{"formula": "gaseous Te(OMe)2", "case": "name: dimethoxotellurium", "xc": "binary-encounter-Bethe (BEB) theory on G0W0 levels//ωB97X-D3(BJ)", "remark": "not checked against measurements", "total electron ionization cross section at 70 eV [Å²]": 14.7, "total electron ionization cross section at 100 eV [Å²]": 14.3, "total electron ionization cross section at 200 eV [Å²]": 11.4, "total electron ionization cross section at 500 eV [Å²]": 6.68, "total electron ionization cross section at 1000 eV [Å²]": 4.05}
{"formula": "zinc-blende indium monophosphide", "case": "V_P–Be_In complex, defect charge of +2", "xc": "r2SCAN", "remark": "such values missed their lab check, which had only other elements; one k-point can split like atoms by about 0.3 eV", "initial-state E_B(defective) − E_B(pristine) for P 2p, averaged over 3 atoms 5.6 Å from the defect center [eV]": 0.64}
{"formula": "Ta4N5 (tantalum nitride)", "sg": "I4/m, #87", "case": "Au_Ta, chemical potentials bounded by the elemental phases or spontaneous vacancy formation, competing compounds not considered", "xc": "PBEsol on r2SCAN geometries", "remark": "not checked against measurements", "dissolution energy of Au from bulk Au (Ta-rich) [eV]": 6.76, "dissolution energy of Au from bulk Au (N-rich) [eV]": 3.92}
{"formula": "hexagonal gallium mononitride", "case": "Mn_Ga–B_Ga complex, charge +2, spin 1, about Cs symmetry, nucleus: Ga with 4 N at 1.93 to 2.03 Å, 3.19 Å from the atom with the most spin, mean of 2 alike", "xc": "r2SCAN on HSE06 geometries", "⁶⁹Ga quadrupole coupling constant [MHz]": 21.0, "Voronoi spin population of the atom [electrons]": 0.009}
{"formula": "hydroxylated (101) face of α-cristobalite SiO2 with 4.9 OH nm⁻² present as single silanols", "case": "gain peak (mostly the symmetric C-H stretch of CH3 bonded to N) in the infrared difference spectrum (after less before, reacting groups only, field normal to the surface, 20 cm-1 line width) of the step Hf-O-H* + Zr(NMe2)4 → Hf-O-Zr(NMe2)3* + HNMe2 (earlier: HfCl4 binds at O-H and loses Cl as HCl, then H2O replaces the grafted group's Cl with OH, releasing HCl (three times)), 1.6 nm² supercell", "xc": "r2SCAN+rVV10", "remark": "such values missed their lab check in r2SCAN+rVV10; the product may have lower forms", "harmonic frequency ω [1/cm]": 2937}
{"formula": "Pd interstitial in a-Ti42Si8N50", "case": "optimized from starting points in the largest free-volume pockets, avg. over sites", "xc": "r2SCAN", "remark": "a learned potential made the glass", "Bader charge of Pd at the transition state of the easiest hop [e]": -0.27, "atomic volume of Pd from Bader analysis, saddle point of the easiest hop [Å3]": 20.6, "m_Pd at the transition state (TS) of the lowest-barrier hop [Bohr magnetons]": 0, "Pd nearest-neighbor distance in the transition state of the easiest hop [Å]": 2.16}
{"formula": "monoclinic gallium sesquioxide", "case": "Li_i–Ca_Ga complex, charge +1, spin 1/2, on the Ga site with 6 O at a mean 2.00 Å, about C1 symmetry, nucleus: Ga with 6 O at 1.94 to 2.07 Å, 2.07 Å from the atom with the most spin", "xc": "HSE06", "remark": "the isotropic part lacks core polarization", "⁶⁹Ga A-tensor eigenvalue of least magnitude [MHz]": -42.8, "⁶⁹Ga principal hyperfine coupling constant (second largest in magnitude) [MHz]": -43.5, "largest-magnitude principal value of the ⁶⁹Ga hyperfine tensor [MHz]": -44.6}
{"formula": "Ag at the Σ5 (310)[001] symmetric tilt grain boundary in fcc Ir", "case": "substitutional (Ir replaced), solute loading 4.28 atoms per nm²", "xc": "r2SCAN", "remark": "the solute changed the boundary's structure", "minimum Ag–Ir separation [Å]": 2.76, "Bader partial charge on the Ag solute [e]": 0.27, "grain boundary expansion relative to the clean boundary, measured along the boundary normal [Å]": 0.04}
{"formula": "aqueous reaction of HF with TiF3-NH2 (a model cluster for the oxidised surface of titanium nitride) that breaks the Ti–N bond", "case": "3 additional explicit H₂O, etchant at 1 mol L⁻¹, path starting with binding of the new group at the metal center", "xc": "PBE0-D3(BJ)/SMD//B3LYP-D4", "remark": "this method missed its lab check; includes the metal's uptake of water; the metal may hold too few waters", "G(reactant complex) − G(separated reactants) at 25 °C [kJ mol⁻¹]": -86.0, "ΔG‡(TS1) vs. separated reactants (Ti–F formation + H transfer, 25 °C) [kJ mol⁻¹]": -61.1, "G(intermediate) − G(separated reactants) at 25 °C (bond intact, new non-aqua ligand on the metal) [kJ mol⁻¹]": -121.4, "Gibbs free energy change ΔG on going from the separated reactants to the second TS (Ti–N scission) at 25 °C [kJ mol⁻¹]": -60.3, "G_rel of the product complex (25 °C, reference: infinitely separated reactants) [kJ mol⁻¹]": -125.9}
{"formula": "inward B diffusion step at the NiSi(010) surface terminated by Ni and Si", "case": "b < a < c setting, 1.7 B/nm², from the most stable surface site to the most stable site within 2.15 Å of the surface", "xc": "rev-vdW-DF2", "remark": "not checked against measurements", "overall classical barrier height (ZPE excluded) [eV]": 1.23, "zero-point energy correction to the barrier [eV]": -0.03, "preexponential factor A at 300 °C [s⁻¹]": 7.7e+12}
{"formula": "bare tetragonal SrTiO3(001), TiO2-ended", "case": "ordered monolayer of the thiol C18H38S (R-SH → RS* + H*, R = octadecyl, H* on a surface anion), 3.3 molecules per nm², 1 per cell", "xc": "r2SCAN+rVV10 on rev-vdW-DF2 geometries", "remark": "this kind of calculation missed its lab check; such changes were mostly too negative", "work function change upon coating (vacuum level shift, no band bending) [eV]": 0.32}
{"formula": "homoepitaxial Ag adatom on Ag(110)", "xc": "RPBE", "remark": "the same calculation in r2SCAN+rVV10 missed its lab check on metal adatoms", "energy of adsorption from the free atom (negative for stable adsorption) [eV]": -1.868}